DFT results

| Crystal | Case | Functional | Remark | Result |
|---|---|---|---|---|
| amorphous mixed oxide of indium, gallium and zinc in the atomic proportions 1:2:1 | O atom (neighbours Ga at 1.85 Å (which has 4 O), Ga at 1.97 Å (5 O), In at 2.10 Å (5 O)), sample 2, generated by quenching, no defect introduced, smeared by 1 eV, energy axis anchored to the peak position measured for ZnO | LAK with a full core hole on r2SCAN geometries | such values missed their lab check; a learned potential made the glass | oxygen K-edge XAS onset (0.25 Mb cross-section threshold) 532.50 eV; intensity-weighted mean energy of the O K-edge absorption (528–548 eV) 538.42 eV; photon energy of the 1st of 2 absorption maxima at the oxygen K edge 533.8 eV; E_peak (O K-edge XAS, 2nd of 2 peaks) 536.5 eV |
| amorphous In-Ga-Zn oxide (In:Ga:Zn = 5:1:3) | O atom (neighbours Zn at 2.00 Å (which has 4 O), In at 2.17 Å (6 O), In at 2.17 Å (5 O), In at 2.20 Å (5 O); 2.75 Å from the defect) at an O vacancy (charge +2; the missing O was bonded to 3 In and 1 Zn; nearest metals In at 2.3 Å, In at 2.3 Å, Zn at 2.6 Å, In at 2.6 Å and In at 3.7 Å), 1 eV broadening, energy scale calibrated to ZnO's measured peak | LAK with a full core hole on r2SCAN geometries | such values missed their lab check; a learned potential made the glass | oxygen K-edge XAS onset (0.25 Mb cross-section threshold) 531.08 eV; intensity-weighted mean energy of the O K-edge absorption (528–548 eV) 538.50 eV; photon energy of the 1st of 4 absorption maxima at the oxygen K edge 532.8 eV; E_peak (O K-edge XAS, 2nd of 4 peaks) 534.8 eV; position of the 3rd of 4 oxygen K-edge X-ray absorption peaks 537.1 eV; O K-edge XAS peak position (4th of 4 peaks) 541.0 eV |
| amorphous In-Ga oxide (In:Ga = 1:1) | O atom (neighbours Ga at 1.80 Å (which has 4 O), Ga at 1.96 Å (5 O), In at 2.05 Å (7 O)), defect-free, quenched sample 1, 1 eV broadening, energy scale calibrated to ZnO's measured peak | LAK with a full core hole on r2SCAN geometries | such values missed their lab check; a learned potential made the glass | oxygen K-edge XAS onset (0.25 Mb cross-section threshold) 532.36 eV; intensity-weighted mean energy of the O K-edge absorption (528–548 eV) 539.09 eV; photon energy of the 1st of 3 absorption maxima at the oxygen K edge 533.8 eV; E_peak (O K-edge XAS, 2nd of 3 peaks) 536.8 eV; position of the 3rd of 3 oxygen K-edge X-ray absorption peaks 540.7 eV |
| amorphous mixed oxide of indium, gallium and zinc in the atomic proportions 2:1:1 | O atom (neighbours Zn at 1.99 Å (which has 4 O), In at 2.08 Å (5 O), In at 2.08 Å (5 O); 2.75 Å from the defect) at an O vacancy (charge 0; the missing O was bonded to 1 In and 2 Ga; nearest metals Ga at 1.6 Å, Ga at 1.6 Å, In at 2.1 Å, Zn at 3.2 Å and In at 3.2 Å), broadened by 1 eV, energy scale aligned to the experimental peak of ZnO | LAK with a full core hole on r2SCAN geometries | such values missed their lab check; a learned potential made the glass | oxygen K-edge XAS onset (0.25 Mb cross-section threshold) 530.94 eV; intensity-weighted mean energy of the O K-edge absorption (528–548 eV) 537.81 eV; photon energy of the 1st of 3 absorption maxima at the oxygen K edge 531.9 eV; E_peak (O K-edge XAS, 2nd of 3 peaks) 535.0 eV; position of the 3rd of 3 oxygen K-edge X-ray absorption peaks 537.4 eV |